DFT results

r²SCAN+SOC gives Sr2PtZn (R3m) a mean density of states in a window of roughly ±0.2 eV centred on E_F of 0.559 states/eV per atom and a Fermi-surface average of v_F of 5.015 10⁵ m/s.

PET-OMAD-S (machine-learned potential) predicts that Hf3CN2 (I4/mmm) (remark: without LO-TO splitting) has a top zone-centre optical mode of 600 cm⁻¹.

vdW-DF-cx gives HfPd2O6 (P-31m) a volume per atom of 11.2 Å^3/atom.

PBEsol predicts that ordered CaSe0.25Te0.75 (Cmmm) has an E_form of -1.74 eV/atom.

r2SCAN predicts that L10 ZnPt has a mean density of states in a window of roughly ±0.4 eV centred on E_F of 0.208 states/eV per atom and a max. Γ phonon freq. (computed cell) of 198.1 cm⁻¹.

HSE06 predicts that MoRh (P-6m2) has a calculated E_gap of 0.00 eV. Experiment gives MoRh (phase not stated) a band gap of 0 eV (a metal, no gap).

r²SCAN+D4 predicts that La2CdCuSi2 (P-6m2) has a mean density of states in a window of roughly ±0.2 eV centred on E_F of 0.726 states/eV per atom.

LDA predicts that K2S (Fm-3m) (+2% uniaxial strain along [111]) has a calculated direct gap E_g,dir of 2.352 eV.